Formula & System & Theory & Remark & Result \\
\hline
a-SiO$_2$ with a surface Si-CH$_3$ concentration of 4.1 × 10¹⁴ cm⁻² & etch step (*O)2Si(CH3)2 + HF(g) → (*O)2SiF(CH3) + CH4(g) (HF replacing CH3), central Si with r(Si–O) = 1.64, 1.65 Å and r(Si–C) = 1.84, 1.85 Å before reaction, scissile bond 1.84 Å, A$_{cell}$ = 1.45 nm² & HSE06-D3(BJ)//r²SCAN+rVV10 & r2SCAN+rVV10 missed its lab check on barriers; may include the release of crowding strain; one patch of a glass that a learned potential made; one site of one small amorphous model & activation barrier (from the adsorbed state) 1.93 eV; transition-state energy (relative to the separated reactants) 1.54 eV; reverse barrier (from the adsorbed products) 3.81 eV \\
Si(100)-(2×1):F with one F on each dimer atom & etch step (*Si)2SiF2 → the surface without it + SiF2(g) (SiF2 leaving; once the site has reacted with 1 F2), lateral cell area of 1.18 nm² & RPBE//r²SCAN+rVV10 & r2SCAN+rVV10 missed its lab check on barriers; the saddle may be that of another motion & activation barrier 2.19 eV; reverse barrier (from the adsorbed products) 0.11 eV; overall barrier (largest rise from any state to a later one, desorption included) 2.19 eV \\
clean Ge(001)-(2×1) & reaction Si2H6(g) → Si2H5* + H* (dissociative adsorption; Si2H5 goes to the Sn atom and H to the Ge atom) at neighbouring atoms of two dimers in one row (bare Ge and bare Sn), 2.56 nm² slab cell & RPBE//r²SCAN+rVV10 & r2SCAN+rVV10 missed its lab check on barriers & activation barrier (from the adsorbed state) 0.55 eV; transition-state energy (relative to the separated reactants) 0.96 eV; reverse barrier 1.17 eV; overall barrier (largest rise from any state to a later one) 0.96 eV \\
H-terminated Ge(001)-(2×1) except at the reaction site & reaction Cl* + H* → HCl(g) (recombinative desorption) at neighbouring atoms of two dimers in one row (Ge-Cl and Ge-H), 2.56 nm² slab cell & RPBE//r²SCAN+rVV10 & r2SCAN+rVV10 missed its lab check on barriers; no saddle was found & activation barrier 1.66 eV \\
amorphous TiO2 with 4.1 OH per nm², carrying the product of Mo(CO)6 → Mo(CO)5* + CO & reaction Mo(CO)5* + H2 → Mo(CO)5(H2) (which leaves the surface), 1.46 nm² cell & HSE06-D3(BJ)//r²SCAN+rVV10 & not checked against measurements; one patch of a glass that a learned potential made & activation barrier (from the adsorbed state) 0.73 eV; transition-state energy (relative to the separated reactants) 0.63 eV; reaction energy (from the separated reactants to the adsorbed products) 0.09 eV; reaction energy (from the separated reactants to the separated products) 0.95 eV; desorption energy of the gaseous product 0.85 eV \\
otherwise H-covered Si(110) & reaction Cl* + H* → HCl(g) (recombinative desorption) at two bonded surface atoms (Ge-Cl and Ge-H), 1.25 nm² cell & HSE06-D3(BJ)//r²SCAN+rVV10 with a CCSD(T) cluster correction & r2SCAN+rVV10 missed its lab check on barriers & activation barrier 2.25 eV; reverse barrier (from the adsorbed products) 0.31 eV; overall barrier (largest rise from any state to a later one, desorption included) 2.25 eV \\
β-Si$_3$N$_4$(0001) with mixed NH$_2$ (6.0 per nm²) and NH (6.0 per nm²) termination & reaction N-H* + CoCp2 → N-Co(C5H5)* + CpH (first ligand exchange), 1.50 nm² slab cell & r²SCAN+rVV10 & this method missed its lab check on barriers; a spin crossing wasn't calculated & activation barrier (from the adsorbed state) 1.98 eV; transition-state energy (relative to the separated reactants) 1.44 eV; reverse barrier (from the adsorbed products) 0.35 eV; overall barrier (largest rise from any state to a later one, desorption included) 1.98 eV \\
HfO$_2$($\bar{1}$11) (monoclinic, fluorinated surface, 18.3 F/nm²) & ligand transfer F* + HCl → Cl* + HF, which hands Cl to a top Hf atom (originally bonded to 5 F and 3 O), lateral cell area of 1.31 nm² & rev-vdW-DF2//r²SCAN+rVV10 & r2SCAN+rVV10 missed its lab check on barriers; no saddle was found; the ligand ends on another atom; the starting site has a lower form; the surface is metastable, as it has a lower form & activation barrier (from the adsorbed state) 0.73 eV \\
bare Ru(0001) & reaction OctPO3H2 → C8H18O3P* + H* (by C-H scission; OctPO3H2 = octylphosphonic acid), 1.57 nm² cell & RPBE//r²SCAN+rVV10 & r2SCAN+rVV10 missed its lab check on barriers; crowded by its periodic images & activation barrier (from the adsorbed state) 1.19 eV; transition-state energy (relative to the separated reactants) 1.63 eV \\
amorphous Al$_2$O$_3$ (7.2 OH per nm²) that has undergone O-H* + MoOCl$_4$ → O-MoOCl$_3$* + HCl & reaction MoOCl3* + H2 → MoHOCl2* + HCl, lateral cell area: 1.11 nm² & rev-vdW-DF2//r²SCAN+rVV10 & not checked against measurements; one patch of a glass that a learned potential made; the slab has a lower form & activation barrier (from the adsorbed state) 0.99 eV; transition-state energy (relative to the separated reactants) 0.89 eV; reaction energy (from the separated reactants to the adsorbed products) 0.64 eV; reaction energy (from the separated reactants to the separated products) 0.99 eV; desorption energy of the gaseous product 0.35 eV \\
bare monoclinic ZrO2(-111) & ligand transfer O* + SO2Cl2 → O-SO2Cl* + Cl*, which hands Cl to a top Zr atom (originally bonded to 6 O), 1.33 nm² cell & rev-vdW-DF2//r²SCAN+rVV10 & not checked against measurements & activation barrier (from the adsorbed state) 0.50 eV; transition-state energy (relative to the separated reactants) -0.24 eV; reverse barrier 2.66 eV; overall barrier (largest rise from any state to a later one) 0.50 eV \\
OSG network (SiCOH) of composition Si$_{32}$C$_{16}$O$_{48}$H$_{32}$ whose bridging units are 25% CH$_2$ & reaction Si-O + HF → Si-F + H-O of one molecule with one Si-O bond, reaction at the bond whose TS lies lowest of those examined & rev-vdW-DF2 on r²SCAN+rVV10 geometries & barely checked against measurements; the glass is a bond-switching model; probably about 0.2 eV too low, to judge by coupled cluster on molecules & activation barrier (from the molecule's lowest state beside the bond) 0.88 eV \\
clean GaN(0001)-2×2 with Ga adatoms & reaction N2H4(g) → NH2* + NH2* (dissociative adsorption; NH2 goes to the Ga rest atom and NH2 to the Ga adatom) at an adatom and the nearest rest atom (bare Ga and bare Ga), 1.05 nm² cell & HSE06-D3(BJ)//r²SCAN+rVV10 & r2SCAN+rVV10 missed its lab check on barriers & activation barrier (from the adsorbed state) 1.50 eV; transition-state energy (relative to the separated reactants) -0.40 eV; reverse barrier 3.46 eV \\
OH/4H-SiC(0001) (one OH on every first-layer Si) & reaction OH* + BuSH → SBu* + H2O (BuSH = butanethiol), lateral cell area: 0.98 nm² & ωB97M-V//r²SCAN+rVV10 & r2SCAN+rVV10 missed its lab check on barriers; a higher saddle may lie on the way; on the hexagonally stacked one of this polytype's two terraces & activation barrier (from the adsorbed state) 3.44 eV; transition-state energy (relative to the separated reactants) 2.87 eV \\
amorphous WO$_3$ with 4.1 OH/nm² (model of the native oxide on W) & reaction O-H* + Hf(NMe2)4 → O-Hf(NMe2)3* + HNMe2 (with further changes of bonds; Hf(NMe2)4 = tetrakis(dimethylamido)hafnium), lateral cell area: 1.46 nm² & HSE06-D3(BJ)//r²SCAN+rVV10 & r2SCAN+rVV10 missed its lab check on barriers; from a constrained structure, not a true saddle; one patch of a glass that a learned potential made & activation barrier (from the adsorbed state) 0.42 eV; transition-state energy (relative to the separated reactants) -1.25 eV \\
amorphous MoO3 with 4.1 OH per nm² (a model of molybdenum's native oxide) & reaction Mo(cht)(CO)3 → Mo(cht)(CO)2* + CO (Mo(cht)(CO)3 = tricarbonyl(cycloheptatriene)molybdenum), 1.46 nm² cell & r²SCAN+rVV10 & this method missed its lab check on barriers; an electron probably moves on adsorption; from a constrained structure, not a true saddle; one patch of a glass that a learned potential made & activation barrier (from the adsorbed state) 0.44 eV \\